First-principles data

r²SCAN+rVV10 predicts that a surface Mo atom (bonded to 10 Mo, and to O of the adsorbate; 0.1 Å above the adsorbate-free surface's top heavy atom; one of 3 alike) beside reacted RuO4 (split into ORu (on Mo) and 3 × O (on Mo)) on bare Mo(110) (coverage 0.89 per nm²) (remark: other products may be lower) has a shortest bond length Mo-Mo of 2.66 Å, a longest bond length Mo-Mo of 3.24 Å and a bond length Mo-O (to the adsorbate) of 2.01 Å.